compound & space group & system & theory & remark & result \\
\hline
Ni3FeS4 & I-42m & - & DFT (PBEsol) & - & density of states within about 0.2 eV of the Fermi level 0.905 states/eV per atom \\
TaCo & Pnma & - & r2SCAN+rVV10 & - & density of states within about 0.2 eV of the Fermi level 0.563 states/eV per atom \\
tetragonal cobalt distannide & I4/mcm, #140 & +2% uniaxial strain along [100] & DFT (r2SCAN) & - & density of states within about 0.2 eV of the Fermi level 0.447 states/eV per atom; energy relative to the unstrained cell 4.306 meV/atom; uniaxial stress, positive in tension 3.904 GPa \\
CoPd7 & Fm-3m & - & r2SCAN+rVV10 & - & density of states within about 0.2 eV of the Fermi level 0.944 states/eV per atom; spin polarisation near the Fermi level -51.37 %; largest spin moment on one atom 2.369 μB \\
tetragonal uranium nitride chloride & P4/nmm, #129 & - & rVV10 & doubtful & density of states within about 0.2 eV of the Fermi level 1.331 states/eV per atom; spin polarisation near the Fermi level 100 % \\
monoclinic PdTeI₂ & P2₁/m, #11 & +1.5% shear strain between [100] and [010] & DFT-LDA & doubtful: this method may have relaxed the cell to another structure than the given one & density of states within about 0.2 eV of the Fermi level 0.146 states/eV per atom \\
Y4Zn3In & R-3m & +2% biaxial strain in the (11-20) plane & DFT (r2SCAN) & - & density of states within about 0.2 eV of the Fermi level 0.757 states/eV per atom; energy relative to the unstrained cell 7.268 meV/atom; mean in-plane stress, positive in tension 2.437 GPa \\
orthorhombic RhTa₅ & Cmmm, #65 & - & DFT (PBEsol) & - & density of states within about 0.2 eV of the Fermi level 0.717 states/eV per atom; shear modulus (Hill average) 78.93 GPa; Young's modulus (Hill average) 212.2 GPa; Poisson's ratio (Hill average) 0.344; longitudinal speed of sound in a polycrystal 4.481 km/s; transverse speed of sound in a polycrystal 2.184 km/s \\
tetragonal Sc₂KRbP₂O & I4mm, #107 & on the lattice of RbKSc2As2O & vdW-DF-C09 & - & density of states within about 0.2 eV of the Fermi level 0.188 states/eV per atom \\
monoclinic IrMg₂O₄ & P2/m, #10 & - & DFT (r2SCAN) & - & density of states within about 0.2 eV of the Fermi level 0.336 states/eV per atom; spin polarisation near the Fermi level -83.59 %; shear modulus (Hill average) 73.11 GPa; Young's modulus (Hill average) 187.8 GPa; largest spin moment on one atom 0.459 μB; Poisson's ratio (Hill average) 0.284 \\
tetragonal GaCa₃ & P4/mmm, #123 & - & DFT (PBEsol) & - & density of states within about 0.2 eV of the Fermi level 0.836 states/eV per atom; mean Fermi velocity 3.886 10⁵ m/s; shear modulus (Hill average) 16.61 GPa; Young's modulus (Hill average) 40.93 GPa; elastic constant C11 53.22 GPa; elastic constant C12 5.94 GPa \\
monoclinic NbSnVS₆ & Cm, #8 & - & r2SCAN+D3(BJ) & - & density of states within about 0.2 eV of the Fermi level 0.176 states/eV per atom; spin polarisation near the Fermi level 88.92 %; largest spin moment on one atom 1.592 μB \\
tetragonal ordered CdS₀.₂₅Se₀.₅Te₀.₂₅ & P4/mmm, #123 & at 4.5 GPa & DFT (r2SCAN) & - & density of states within about 0.2 eV of the Fermi level 0.090 states/eV per atom \\
cubic Pt₇Zr & Fm3̄m, #225 & - & DFT (r2SCAN) & - & density of states within about 0.2 eV of the Fermi level 0.962 states/eV per atom \\
TiTaMo5 & Fmm2 & - & DFT (PBEsol) & - & density of states within about 0.2 eV of the Fermi level 0.787 states/eV per atom \\
tetragonal RuUSb₂ & P4/nmm, #129 & - & PBEsol+SOC & doubtful & density of states within about 0.2 eV of the Fermi level 1.351 states/eV per atom; largest spin moment on one atom 0.587 μB; largest orbital moment on one atom, in size 0.914 μB \\